DFT results

Ba$_2$Cd$_2$Sb$_3$ (space group C2/m), neutral cadmium monovacancy (V$_{Cd}$) (site 2 of 2), calculated in a cell of 28 atoms by HSE06 => theoretical widest DOS gap near the Fermi level E$_F$ 0.478 eV, theoretical occupied-unoccupied gap 0.000 eV